First-principles data

hydroxylated α-cristobalite SiO$_{2}$(101) (single silanols, 4.9 OH/nm²), reaction Y-O-H* + GaMe3 → Y-O-GaMe2* + CH4 (next cycle's ligand exchange; following O-H* + YCp3 → O-Y(C5H5)2* + CpH and then O-Y(C5H5)2* + H2O → O-Y(C5H5)(OH)* + CpH and then O-Y(C5H5)(OH)* + H2O → O-Y(OH)2* + CpH; the grafted Y is bonded to three O and one OH of the surface), calculated in a cell of 1.63 square nanometers by HSE06-D3(BJ)//r²SCAN+rVV10 with a ωB97M-V cluster correction (remark: not checked against measurements; a surface group had already gained or lost an atom, unlike in the equation; the starting fragment isn't quite the equation's) -> adsorption energy before reaction (negative if bound) -1.46 eV, reaction energy (from the separated reactants to the separated products) -1.44 eV, reaction energy (from the separated reactants to the adsorbed products, before desorption) -1.54 eV, desorption energy of the gaseous product 0.09 eV
β-Si$_{3}$N$_{4}$(0001) surface with 6.0 NH$_{2}$/nm² and 6.0 NH/nm², reaction N-H* + AlMeCl2 → N-AlCl2* + CH4 (first ligand exchange), calculated in a cell of 1.50 square nanometers by RPBE//r²SCAN+rVV10 (remark: not checked against measurements) -> adsorption energy before reaction (negative if bound) -1.03 eV, reaction energy (from the separated reactants to the separated products) -0.87 eV, reaction energy (from the separated reactants to the separated products, at the best site found) -1.36 eV, reaction energy (from the separated reactants to the adsorbed products, before desorption) -0.66 eV, desorption energy of the gaseous product -0.20 eV
hydroxylated wurtzite ZnO(0001), with 5.6 bridging OH per nm², reaction O-H* + Zn(acac)2 → O-Zn(acac)* + Hacac (first ligand exchange), 1.08 nm² cell by r²SCAN+rVV10 (remark: not checked against measurements; a bond of the adsorbed molecule has already changed; the polar slab has an unscreened field) -> adsorption energy before reaction (negative if bound) -2.28 eV
hydroxylated bixbyite In$_{2}$O$_{3}$(111) with 3.4 bridging OH/nm², reaction O-H* + InMe2Cl → O-InMeCl* + CH4 (first ligand exchange), cell cross-section 1.78 nm² parallel to the surface by rev-vdW-DF2//r²SCAN+rVV10 (remark: not checked against measurements) -> adsorption energy before reaction (negative if bound) -1.75 eV, reaction energy (from the separated reactants to the separated products) -1.95 eV, reaction energy (from the separated reactants to the adsorbed products, before desorption) -2.03 eV, desorption energy of the gaseous product 0.08 eV